crystal & symmetry & case & functional & remark & isotropic hyperfine coupling constant of ⁶⁷Zn [MHz] & ⁶⁷Zn anisotropic hyperfine constant b (A∥ = a + 2b) [MHz] \\
\hline
wurtzite ZnO & P63mc & Cu on Zn's site next to Li on Zn's site, charge 0, spin 1, about Cs symmetry, nucleus: Zn with 4 O at 1.95 to 2.04 Å, 3.23 Å from the atom with the most spin, mean of 2 alike & HSE06 & the isotropic part lacks core polarization & -3.44 & -0.48 \\